DFT results

## pristine Mo(110), reaction Mo(NtBu)2(NMe2)2 → Mo(NtBu)2(NMe2)* + NMe2* (Mo(NtBu)2(NMe2)2 = bis(tert-butylimido)bis(dimethylamido)molybdenum) at a full inhibitor layer of ethanol (bound by EtOH → C2H5O* + ½ H2; 5.9 per nm²), less one molecule per cell,, supercell area 1.54 nm², p<sub>gas</sub> = 10 Pa
transition-state theory on rev-vdW-DF2//r²SCAN+rVV10 results
remark: not checked against measurements; a lower path may exist; a product has no bond to the surface, and might desorb; from a constrained structure, not a true saddle; the inhibitors move aside, over an unknown barrier; the reference layer relaxed to a lower form; with estimated vibrations
lg(k<sub>rev</sub>/s⁻¹), T = 250 °C: -2.5

## initially bare amorphous InGaZnO4, after replacing 3.4 O per nm² by 2 F each, reaction O(surface) + 2 HF(g) → 2 F(surface) + H2O(g), 1.16 nm² cell
HSE06//r²SCAN+rVV10 results
remark: not checked against measurements; a rebuilt layer, which a real surface needn't reach; one patch of a glass that a learned potential made
mean ΔE<sub>rxn</sub> from zero up to this coverage: -1.75 eV
mean energy of reaction for raising the coverage from 1.7 per nm² to this value: -1.67 eV

## gas-phase reaction GeMe3(Me-amd) → GeMe3 + Me-amd, Me-amd: N,N'-dimethylacetamidinato
a collision-limit estimate on PBE0-D3(BJ) results
remark: not checked against measurements
maximum possible log10 k∞ at 200 °C, k∞ in s⁻¹: -14.7
maximum possible log10 k∞ at 300 °C, k∞ in s⁻¹: -8.6
maximum possible log10 k∞ at 400 °C, k∞ in s⁻¹: -4.3

## NO adsorbate on non-crystalline HfO<sub>2</sub> with an areal density of 6.7 OH groups per nm², 0.84 intact molecules per nm²
r²SCAN+rVV10 results
remark: not checked against measurements; one small patch, and a learned potential made the glass
binding energy to the surface (negative if bound): -0.45 eV

## bare Mo(110) versus amorphous SiO2 with 4.1 F per nm², initial uptake of MoCl5 after the inhibitor aniline (100 Pa; a full layer wherever it stays), 10 Pa precursor partial pressure
transition-state theory on rev-vdW-DF2//r²SCAN+rVV10 (no better than guessing on published processes) results
remark: this method missed its lab check on sticking probabilities; first steps on ideal surfaces, not a film's selectivity; one patch of a glass that a learned potential made; the limits are for a further step that takes 1 s or no time; the slab has a lower form; this approach missed its lab check on selectivity
lower limit of log10 of the uptake rate on Mo(110) over that on fluorinated SiO2 (250 °C): 8.7
lower limit of log10 of the uptake rate on Mo(110) over that on fluorinated SiO2 (400 °C): 6.7
lower limit of log10 of the uptake rate on Mo(110) over that on fluorinated SiO2 (550 °C): 5.5
upper limit of log10 of the uptake rate on Mo(110) over that on fluorinated SiO2 (250 °C): 15.2
upper limit of log10 of the uptake rate on Mo(110) over that on fluorinated SiO2 (400 °C): 12.5
upper limit of log10 of the uptake rate on Mo(110) over that on fluorinated SiO2 (550 °C): 12.6

## 3C-SiC, Be substitutional on C
HSE06 hybrid DFT results
remark: a charge may not be stable
trap level E<sub>t</sub> − E<sub>v</sub> (3+/4+): 0.80 eV
trap depth E<sub>c</sub> − E<sub>t</sub> (3+/4+): 1.43 eV
trap level E<sub>t</sub> − E<sub>v</sub> (2+/3+): 0.86 eV
trap depth E<sub>c</sub> − E<sub>t</sub> (2+/3+): 1.37 eV
trap level E<sub>t</sub> − E<sub>v</sub> (1+/2+): 1.22 eV
trap depth E<sub>c</sub> − E<sub>t</sub> (1+/2+): 1.01 eV

## amorphous In-Ga-Zn oxide (In:Ga:Zn = 1:1:4), Zn atom (bonded to 3 O and 1 H; to 4 O without the defect; 1.56 Å from the defect) at an O vacancy holding one H (charge -1; as H on metal; the missing O was bonded to 1 In and 3 Zn; nearest metals Zn at 1.6 Å, Zn at 1.8 Å, In at 2.0 Å, Zn at 2.1 Å and Zn at 3.5 Å)
r2SCAN meta-GGA results
remark: such values missed their lab check; a learned potential made the glass; it may ionize in a larger cell; metals trap two of the electrons, and in HSE06 such forms are almost never as stable as charge +1
⁶⁷Zn quadrupole coupling constant (C_Q): 24.1 MHz
electric field gradient asymmetry parameter: 0.62

## bare RuAl(110), C atom (bonded to 3 H and C; one of 2 alike) of intact adsorbed acetone, coverage 1.00 per nm²
r²SCAN ΔSCF on r²SCAN+rVV10 geometries results
remark: not checked against measurements
core-level C 1s binding-energy shift (relative to C bonded to 3 H and C in gaseous acetone, after adding the adsorbate-free surface's work function): -1.85 eV
initial-state part of the C 1s shift (relative to C bonded to 3 H and C in gaseous acetone, after adding the adsorbate-free surface's work function): 0.78 eV
final-state (screening) part of the C 1s shift (relative to C bonded to 3 H and C in gaseous acetone, after adding the adsorbate-free surface's work function): -2.63 eV

## a free-standing (010) film of 6 cation layers cut from monoclinic (P21/c) Hf0.5Zr0.5O2, Hf and Zr in alternate planes, 1×2 cell, bare
r²SCAN+rVV10 results
remark: the same calculation in HSE06 missed its lab check; the k-mesh can miss a band edge
mean bulk-based ionization potential (IP) of the top and bottom surfaces: 8.17 eV

## loss of hydrogen to the surface, cyclo[CH<sub>2</sub>CH<sub>2</sub>CH<sub>2</sub>CH<sub>2</sub>CH<sub>2</sub>CH]* → cyclo[CH<sub>2</sub>CH<sub>2</sub>CH<sub>2</sub>CH<sub>2</sub>CHCH]* + H*, on Ru/Si-terminated CsCl-type RuSi(110)
harmonic transition-state theory on r²SCAN+rVV10//rev-vdW-DF2 results
remark: the same calculation in rev-vdW-DF2 missed its lab check on barriers
log10(k<sub>1</sub>/s⁻¹), forward step, T = 200 °C: 5.1
log10(k<sub>1</sub>/s⁻¹), forward step, T = 300 °C: 6.6
log10(k<sub>1</sub>/s⁻¹), forward step, T = 400 °C: 7.7
log10 of the reverse reaction rate per site in s⁻¹ at unit coverages and 300 °C: 5.4

## monoclinic HfO2(010) between W(110) electrodes with 5.6 more O per nm², added Cl atom (bonded to 2 W at 2.57 to 2.58 Å and 2 Hf at 2.74 to 2.96 Å; 2.1 Å into the monoclinic HfO2(010) from the electrode's outer plane) at Cl on O's site (2.1 Å into the monoclinic HfO2(010) from the electrode's outer plane) in a stack
r²SCAN ΔSCF results
remark: atoms' shifts narrowly missed their lab check; one small model of the interface; includes a wider rearrangement of the stack; atoms move off their sites; the oxide's binding energies are probably too high
Cl 2p3/2 core-electron binding energy (CEBE) from the Fermi level, with one-line calibration to experiment: 199.92 eV

## Cu in #225, N_i–N_i defect pair, 108 atoms in the defect-free supercell
RPBE on rescaled r²SCAN geometries results
remark: not checked against measurements
binding energy of the lowest-energy configuration found (positive = attractive): 0.139 eV

## isolated In⁰–Xe⁰ atom pair, lowest-lying state found, unrestricted orbitals
scalar-relativistic r²SCAN results
total spin squared ⟨S²⟩ at an interatomic distance of 2.4 Å: 0.76
total spin squared ⟨S²⟩ at an interatomic distance of 2.6 Å: 0.76
total spin squared ⟨S²⟩ at an interatomic distance of 2.8 Å: 0.76
total spin squared ⟨S²⟩ at an interatomic distance of 3 Å: 0.76
total spin squared ⟨S²⟩ at an interatomic distance of 3.25 Å: 0.76
total spin squared ⟨S²⟩ at an interatomic distance of 3.5 Å: 0.76

## the aqueous reaction HF + H9FN6Si4 (SMILES F[Si]12N[SiH]3N[SiH](N[SiH](N3)N1)N2) → H10F2N6Si4 (SMILES N[SiH]1N[SiH]2N[SiH](N1)N[Si](F)(F)N2), undissociated molecules at 1 mol/L in pure water, no explicit solvent
PBE0-D3(BJ)/SMD//B3LYP-D4 results
remark: checked against only a few measurements; the continuum hydrates HF too weakly
free energy of reaction ΔG<sub>r</sub> (T = 25 °C): -130.0 kJ/mol

## isolated Li⁰–Cr⁰ atom pair, lowest potential curve found, separated-atom asymptote set to zero
scalar-relativistic ωB97M-V results
remark: not checked against measurements
pair potential V(r) at r = 0.7 Å: 67.97 eV
pair potential V(r) at r = 0.8 Å: 42.04 eV
pair potential V(r) at r = 0.9 Å: 26.18 eV
pair potential V(r) at r = 1 Å: 16.77 eV
pair potential V(r) at r = 1.1 Å: 11.30 eV
pair potential V(r) at r = 1.2 Å: 8.129 eV

## a-WO<sub>3</sub> surface (4.1 OH nm⁻²) representing the native oxide of tungsten, reaction MoOCl4 → MoOCl3* + Cl*, supercell area 1.46 nm², p<sub>gas</sub> = 10 Pa
transition-state theory on rev-vdW-DF2//r²SCAN+rVV10 results
remark: this method missed its lab check on sticking probabilities; one patch of a glass that a learned potential made; the product can fall back, so it assumes a further step that takes 1 s; with estimated vibrations
log₁₀ of the net reaction rate per surface site (s⁻¹) at 150 °C, side reactions ignored: -3.3
log₁₀ of the net reaction rate per surface site (s⁻¹) at 250 °C, side reactions ignored: -5.4
log₁₀ of the net reaction rate per surface site (s⁻¹) at 350 °C, side reactions ignored: -6.8
log₁₀ of the net reaction rate per surface site (s⁻¹) at 450 °C, side reactions ignored: -7.8

## surface reaction CoCl<sub>2</sub>(ads) + H(ads) → CoCl(ads) + HCl(ads) on Al/Co-terminated CoAl(110)
harmonic transition-state theory on rev-vdW-DF2 results
remark: this method missed its lab check on barriers; the program warned about an electronic state
log₁₀(k<sub>1</sub>/s⁻¹), forward step, per site with θ = 1 for each adsorbed reactant, T = 200 °C: -8.9
log₁₀(k<sub>1</sub>/s⁻¹), forward step, per site with θ = 1 for each adsorbed reactant, T = 300 °C: -4.8
log₁₀(k<sub>1</sub>/s⁻¹), forward step, per site with θ = 1 for each adsorbed reactant, T = 400 °C: -2.0
log10 of the reverse reaction rate per site in s⁻¹ at unit coverages and 300 °C: 6.4

## tetragonal BaTiO<sub>3</sub>(001) film (space group P4mm) between two short-circuited SrO-terminated SrRuO<sub>3</sub>(001) electrodes, 17-cation-layer film, TiO<sub>2</sub> termination, biaxial epitaxial strain of -1%, SrRuO<sub>3</sub> (cubic perovskite) strained to the film lattice, abrupt monodomain model
RPBE on r²SCAN+rVV10 geometries results
remark: the same calculation in r2SCAN+rVV10 missed its lab check; sensitive to spin; a band edge is near the Fermi level in r2SCAN+rVV10, so carriers may spill into the film; includes any change in the interface's bonding
change in the interfacial barrier E<sub>C</sub> − E<sub>F</sub> on ferroelectric switching (P away from minus toward the electrode): 0.92 eV

## aqueous species Pt(NH<sub>3</sub>)(OH)(H<sub>2</sub>O)<sub>2</sub>⁺, square-planar coordination, spin singlet
ωB97M-V/SMD//B3LYP-D4 with 12 explicit outer waters results
total IAO charge on the outer water molecules: 0.24 e

## the gas-phase reaction WO3 → WO2 + O
RPBE//PBE0-D3(BJ) results
remark: not checked against measurements
enthalpy of reaction at 298 K: 604.3 kJ/mol

## gas-phase reaction YCp3 → YCp2 + Cp
a collision-limit estimate on ωB97M(2)//PBE0-D3(BJ) results
remark: not checked against measurements
maximum possible log10 k∞ at 200 °C, k∞ in s⁻¹: -23.2
maximum possible log10 k∞ at 300 °C, k∞ in s⁻¹: -15.4
maximum possible log10 k∞ at 400 °C, k∞ in s⁻¹: -10.0

## the reaction CH2CCH2* + O* → CH2CCH* + OH* on Ir(211)
rev-vdW-DF2 results
remark: not checked against measurements
reaction energy relative to isolated adsorbed species, without coadsorbate interactions: -0.19 eV

## α-quartz SiO<sub>2</sub>, B–Zr complex (B<sub>Si</sub>–Zr<sub>Si</sub>), defect charge of -1
r2SCAN meta-GGA results
remark: such values missed their lab check
initial-state ΔBE(O 1s) vs. defect-free crystal (single atom at r = 3.2 Å from defect center): -1.29 eV
initial-state ΔBE(Si 2p) vs. defect-free crystal (single atom at r = 3.2 Å from defect center): -1.10 eV
initial-state ΔBE(Si 2p) vs. defect-free crystal (single atom at r = 3.5 Å from defect center): -1.12 eV
initial-state ΔBE(Si 2p) vs. defect-free crystal (single atom at r = 3.7 Å from defect center): -1.04 eV
initial-state ΔBE(Si 2p) vs. defect-free crystal (single atom at r = 3.8 Å from defect center): -1.22 eV
initial-state ΔBE(Si 2p) vs. defect-free crystal (single atom at r = 4.1 Å from defect center): -0.96 eV

## bare Ru(0001) versus α-cristobalite SiO2(101) with 4.9 single silanols per nm², initial uptake of bis(ethylcyclopentadienyl)ruthenium after the inhibitor (dimethylamino)trimethylsilane (100 Pa; a layer with a one-molecule gap in each cell wherever it stays), 10 Pa precursor partial pressure
transition-state theory on r²SCAN+rVV10 (no better than guessing on published processes) results
remark: this method missed its lab check on sticking probabilities; first steps on ideal surfaces, not a film's selectivity; this approach missed its lab check on selectivity; uptake on Ru(0001) may be too high; uptake on hydroxylated cristobalite is rough
log10 of the uptake rate on Ru(0001) over that on hydroxylated cristobalite (150 °C): 27.2
log10 of the uptake rate on Ru(0001) over that on hydroxylated cristobalite (250 °C): 23.4
log10 of the uptake rate on Ru(0001) over that on hydroxylated cristobalite (350 °C): 20.8

## reaction SiN(CH3)2* → N(CH3)2* + Si* on Si-terminated C49-TiSi2(021) (axes a < c < b)
harmonic transition-state theory on optB88-vdW//rev-vdW-DF2 results
remark: the same calculation in rev-vdW-DF2 missed its lab check on barriers
log10(k<sub>1</sub>/s⁻¹), forward step, T = 200 °C: 5.6
log10(k<sub>1</sub>/s⁻¹), forward step, T = 300 °C: 6.7
log10(k<sub>1</sub>/s⁻¹), forward step, T = 400 °C: 7.4
log10 of the reverse reaction rate per site in s⁻¹ at unit coverages and 300 °C: 6.7

## Si(001)-2×1 with all other surface sites capped by H, band of the symmetric Si-H stretch of SiH3 bonded to Ge (one mode per cell) at the reacting site after the step SiH4(g) → SiH3* + H* (at the two atoms of one dimer (bare Si and bare Ge)), 2.4 nm² per periodic cell
r²SCAN+rVV10 results
remark: the product may have lower forms
average interatomic distance in the bonds that stretch: 1.485 angstrom
Cartesian spring constant between the bonded atoms along the internuclear axis: 16.7 eV/Å²

## (0001) surface of β-Si<sub>3</sub>N<sub>4</sub> bearing 6.0 NH<sub>2</sub> and 6.0 NH per square nanometer, band of the twist of NH2 bonded to two Si (mixed with the Mo-N stretch of N bonded to Mo and Si; one mode per cell) at the reacting site after the step N-H* + MoCl5 → N-MoCl4* + HCl, 1.5 nm² per periodic cell
r²SCAN+rVV10 results
remark: the product may have lower forms
fraction of the band's vibrational character from the assigned motion: 41 %

## amorphous Ga2O3, Ga atom (bonded to 4 O at 1.83 to 1.85 Å), defect-free, quenched sample 2
r²SCAN with semicore states results
remark: such values missed their lab check; a learned potential made the glass
⁷¹Ga quadrupole coupling constant (C_Q): 13.7 MHz

## N dopant at the O site of amorphous In-Zn-O with cation ratio In:Zn = 1:1, at an O site with original In–O bond lengths of 2.08, 2.12 and 2.15 Å
HSE06 hybrid DFT results
remark: a learned potential made the glass; not checked against measurements, and a related check on crystals missed; a single hole may be bound too weakly; one site in one model; may include the glass's own relaxation; includes a lasting rearrangement of the glass
donor ionization energy (0/1+): 1.42 eV
trap level E<sub>t</sub> − E<sub>v</sub> (0/1+): 0.52 eV

## gaseous [LaEt3]2
PBE0-D3(BJ) results
min. d(La-C) (central atom–ligand): 2.495 angstrom
longest La–C distance from central atom to ligand: 2.731 angstrom
intrinsic atomic orbital partial charge on the central lanthanum: 1.00 e
net Bader charge on the La center: 1.82 e
internuclear distance between the central atoms: 2.861 angstrom

## EtSH adsorbed on bare θ-TaN(0001), ending in Ta, coverage 1.12 per nm², intact
r²SCAN+rVV10 results
remark: the surface is metastable, as it has a lower form; at best metastable, as a reacted form is lower in r2SCAN+rVV10
energy cost of deforming the surface to its adsorbed geometry: 0.06 eV
E(adsorbate in adsorbed geometry) − E(relaxed free adsorbate): 0.04 eV
interaction energy of the deformed adsorbate and surface: -2.56 eV
dispersion component of the adsorption energy from the nonlocal correlation functional: -0.39 eV

## bare W(110), reaction Zr(NMe2)4 → C8H23N4Zr* + H* (by C-H scission; Zr(NMe2)4 = tetrakis(dimethylamido)zirconium) at a full inhibitor layer of acetylacetone (enol) (bound by Hacac → C5H7O2* + ½ H2; 2.7 per nm²), 1.48 nm² cell
optB88-vdW//r²SCAN+rVV10 results
remark: not checked against measurements; an unconfirmed saddle
E<sub>TS</sub> − E(separated reactants): 1.06 eV
reaction barrier from the adsorbed state: 2.01 eV
change in transition-state energy on inhibition, inhibited minus uninhibited, most favourable site on each surface: 4.15 eV